Crystal  Symmetry  System  measured  Functional  Remark  Result
ordered Sb2Se1.5Te1.5  C2/m  2D form, N = 2 layers  -  HSE06  -  calculated smallest direct gap 0.627 eV
Ag3Au3In2  P2  neutral antisite Ag on the Au sublattice (next to 6 Ag and 6 Au), supercell size: 32 atoms, reference: pure elements  -  optB88-vdW  doubtful: it includes the strain energy of another functional's geometry  formation energy -0.04 eV
Al6As4PSb (010) surface  Cm  thickness t = 6.1 Å  -  PBE  -  surface energy 0.75 J/m2
orthorhombic NiGe  Pnma  (001) surface, 5.8 Å film  -  PBE  -  mean distance to the nearest neighbour 2.353 Å; distance between the film's outermost nuclei 4.579 Å; shortest distance between two atoms 2.336 Å
ordered Ta0.5Nb0.5C (11-20) surface  P-6m2  thickness t = 6.0 Å  -  r2SCAN  -  density of states within about 0.2 eV of the Fermi level 0.401 states/eV per atom
hessite (disilver telluride)  -  (010)-oriented surface, thickness t = 6.6 Å  -  PET-MAD-S 1.6 (machine-learned potential)  -  surface energy 0.24 J/m2
aluminium antimonide  F-43m  -  longitudinal speed of sound = 4.85 km/s (298 K), transverse speed of sound = 2.84 km/s, Debye temperature = 292 K  r2SCAN  -  longitudinal speed of sound in a polycrystal 4.870 km/s; transverse speed of sound in a polycrystal 2.789 km/s; elastic Debye temperature 298.9 K
vanadium aluminium carbide MAX phase  P6_3/mmc  -  -  LDA  -  density of states within about 0.2 eV of the Fermi level 0.578 states/eV per atom
C5Mo3Ta2  P-6m2  -  -  LDA  -  density of states within about 0.4 eV of the Fermi level 0.405 states/eV per atom
wurtzite CdS  P63mc  (10-10) surface, 14.3 Å film  -  SCAN  doubtful: it includes the strain energy of another functional's geometry  surface energy 0.42 J/m2
NiRu  R-3m  -  -  PBEsol  -  density of states within about 0.4 eV of the Fermi level 1.397 states/eV per atom
B2Co3Fe  Fmm2  -  -  PBE  -  density of states within about 0.4 eV of the Fermi level 0.919 states/eV per atom; spin polarisation near the Fermi level -47.43 %; largest spin moment on one atom 2.099 μB
CN2Zr3 (010) surface  Immm  thickness t = 9.3 Å  -  PBE  -  work function 2.53 eV
ordered RuP0.5As0.5 (010) surface  Pmc2_1  thickness t = 6.5 Å  -  PBE  -  mean distance to the nearest neighbour 2.257 Å; distance between the film's outermost nuclei 5.203 Å; shortest distance between two atoms 2.178 Å
Sc2InAlN4  Cm  -  -  MACE-MPA-0+D3(BJ) (machine-learned potential)  -  shear modulus (Hill average) 134.7 GPa; Young's modulus (Hill average) 335.1 GPa; Poisson's ratio (Hill average) 0.244
SnSi3  R3m  under +3% of biaxial strain in the (0001) plane ({111} on the underlying cubic axes)  -  PBEsol  -  lattice constant a 4.156 Å; lattice constant c 19.59 Å